- V₂WRu (space group No. 225): DFT (r2SCAN) electronic density of states at the Fermi level N(E_F) 0.34 per eV per atom